First-principles data

amorphous phase of In-Ga-Zn-O with 3:1:2 cation stoichiometry, In atom (bonded to 6 O; 3.82 Å from the defect) at an O vacancy holding two H (charge 0; as two H on metals; the missing O was bonded to 2 In, 1 Ga and 1 Zn; nearest metals In at 2.1 Å, In at 2.1 Å, Ga at 2.3 Å, Zn at 2.8 Å and Ga at 3.3 Å)
functional: r2SCAN
remark: not checked against measurements; a learned potential made the glass; includes a lasting rearrangement of the glass; with the core hole its sign may differ
In 1s XPS binding energy shift (initial-state approximation) referenced to the mean of all In sites in the defect-free film: -0.42 eV
change in the atom's initial-state In 1s binding energy on introducing the defect: 0.02 eV

a-InGaZnO4, In atom (bonded to 6 O; 2.70 Å from the defect) at interstitial H (charge -1; as a hydroxyl; nearest metals Zn at 2.6 Å, Zn at 2.7 Å, In at 2.7 Å, In at 2.9 Å and Zn at 3.4 Å)
functional: r2SCAN
remark: not checked against measurements; a learned potential made the glass; it may ionize in a larger cell; metals trap two of the electrons, and in HSE06 such forms are almost never as stable as charge +1; without the cell's charged background, about 0.2 eV higher per unit of positive charge; with the core hole its sign may differ
In 1s XPS binding energy shift (initial-state approximation) referenced to the mean of all In sites in the defect-free film: -0.04 eV
change in the atom's initial-state In 1s binding energy on introducing the defect: 0.00 eV

amorphous phase of In-Ga-Zn-O with 10:1:1 cation stoichiometry, In atom (bonded to 5 O; to 6 O without the defect; 2.35 Å from the defect) at an O vacancy holding one H (charge +1; as H on metal; the missing O was bonded to 3 In; nearest metals In at 2.1 Å, In at 2.2 Å, In at 2.3 Å, In at 3.5 Å and In at 3.8 Å)
functional: r2SCAN
remark: not checked against measurements; a learned potential made the glass; without the cell's charged background, about 0.2 eV higher per unit of positive charge; with the core hole its sign may differ
In 1s XPS binding energy shift (initial-state approximation) referenced to the mean of all In sites in the defect-free film: -0.19 eV
change in the atom's initial-state In 1s binding energy on introducing the defect: 0.54 eV

amorphous phase of In-Ga-Zn-O with 2:1:2 cation stoichiometry, In atom (bonded to 5 O; 2.79 Å from the defect) at an O vacancy (charge +2; the missing O was bonded to 2 In and 2 Zn; nearest metals In at 2.4 Å, Zn at 2.7 Å, In at 2.8 Å, Zn at 3.2 Å and In at 3.6 Å)
functional: r2SCAN
remark: not checked against measurements; a learned potential made the glass; includes a lasting rearrangement of the glass; without the cell's charged background, about 0.2 eV higher per unit of positive charge; with the core hole its sign may differ
In 1s XPS binding energy shift (initial-state approximation) referenced to the mean of all In sites in the defect-free film: -0.13 eV
change in the atom's initial-state In 1s binding energy on introducing the defect: -0.40 eV

amorphous In-Ga-Zn oxide (In:Ga:Zn = 1:2:1), In atom (neighbours O at 2.02, 2.05, 2.23, 2.29, 2.33 and 2.60 Å; nearest metal Ga at 3.24 Å; 2.66 Å from the defect) at interstitial H (charge +1; as a hydroxyl; nearest metals Ga at 2.5 Å, In at 2.7 Å, Zn at 2.7 Å, In at 2.9 Å and Ga at 2.9 Å)
functional: r2SCAN
remark: not checked against measurements; a learned potential made the glass; without the cell's charged background, about 0.2 eV higher per unit of positive charge; with the core hole its sign may differ
In 1s XPS binding energy shift (initial-state approximation) referenced to the mean of all In sites in the defect-free film: 0.33 eV
change in the atom's initial-state In 1s binding energy on introducing the defect: 0.31 eV

a-In2O3, In atom (with a share of the trapped electrons; neighbours O at 2.14, 2.14, 2.16 and 2.45 Å; nearest metal In at 2.88 Å; 3.1 Å from the defect) at interstitial H (charge -1; as a hydroxyl; nearest metals In at 2.4 Å, In at 2.5 Å, In at 2.6 Å, In at 2.8 Å and In at 3.1 Å)
functional: r2SCAN
remark: not checked against measurements; a learned potential made the glass; the structure isn't a minimum in HSE06; metals trap two of the electrons, and in HSE06 such forms are almost never as stable as charge +1; includes a lasting rearrangement of the glass; without the cell's charged background, about 0.2 eV higher per unit of positive charge; with the core hole its sign may differ
In 1s XPS binding energy shift (initial-state approximation) referenced to the mean of all In sites in the defect-free film: 0.64 eV
change in the atom's initial-state In 1s binding energy on introducing the defect: 0.59 eV

amorphous In-Ga-Zn oxide (In:Ga:Zn = 1:1:2), In atom (with a share of the trapped electrons; neighbours O at 2.16, 2.23, 2.34 and 2.62 Å; nearest metal Zn at 2.73 Å; 3.13 Å from the defect) at interstitial H (charge -1; as a hydroxyl; nearest metals Zn at 2.4 Å, Ga at 2.6 Å, Ga at 2.7 Å, Zn at 3.0 Å and Ga at 3.0 Å)
functional: r2SCAN
remark: not checked against measurements; a learned potential made the glass; metals trap two of the electrons, and in HSE06 such forms are almost never as stable as charge +1; without the cell's charged background, about 0.2 eV higher per unit of positive charge; with the core hole its sign may differ
In 1s XPS binding energy shift (initial-state approximation) referenced to the mean of all In sites in the defect-free film: 0.39 eV
change in the atom's initial-state In 1s binding energy on introducing the defect: 0.27 eV

amorphous phase of In-Ga-Zn-O with 4:2:3 cation stoichiometry, In atom (bonded to 6 O; 2.67 Å from the defect) at interstitial H (charge +1; as a hydroxyl; nearest metals In at 2.7 Å, Ga at 2.7 Å, In at 2.8 Å, In at 2.8 Å and Ga at 3.2 Å)
functional: r2SCAN
remark: not checked against measurements; a learned potential made the glass; without the cell's charged background, about 0.2 eV higher per unit of positive charge; with the core hole its sign may differ
In 1s XPS binding energy shift (initial-state approximation) referenced to the mean of all In sites in the defect-free film: 0.19 eV
change in the atom's initial-state In 1s binding energy on introducing the defect: 0.23 eV

amorphous phase of In-Ga-Zn-O with 2:1:1 cation stoichiometry, In atom (bonded to 5 O; 2.51 Å from the defect) at interstitial H (charge -1; as a hydroxyl; nearest metals In at 2.5 Å, In at 2.7 Å, Zn at 2.8 Å, Zn at 2.8 Å and In at 2.9 Å)
functional: r2SCAN
remark: not checked against measurements; a learned potential made the glass; the structure isn't a minimum in HSE06; metals trap two of the electrons, and in HSE06 such forms are almost never as stable as charge +1; includes a lasting rearrangement of the glass; without the cell's charged background, about 0.2 eV higher per unit of positive charge; with the core hole its sign may differ
In 1s XPS binding energy shift (initial-state approximation) referenced to the mean of all In sites in the defect-free film: 0.22 eV
change in the atom's initial-state In 1s binding energy on introducing the defect: 0.33 eV

a-InZnO (In:Zn = 1:1), In atom (neighbours O at 2.06, 2.10, 2.11, 2.14 and 2.17 Å; nearest metal Zn at 3.03 Å; 2.34 Å from the defect) at an O vacancy (charge +2; the missing O was bonded to 4 In; nearest metals In at 2.3 Å, In at 2.3 Å, In at 2.3 Å, In at 2.5 Å and In at 3.3 Å)
functional: r2SCAN
remark: not checked against measurements; a learned potential made the glass; the structure isn't a minimum in HSE06; includes a lasting rearrangement of the glass; without the cell's charged background, about 0.2 eV higher per unit of positive charge; with the core hole its sign may differ
In 1s XPS binding energy shift (initial-state approximation) referenced to the mean of all In sites in the defect-free film: -0.27 eV
change in the atom's initial-state In 1s binding energy on introducing the defect: 0.57 eV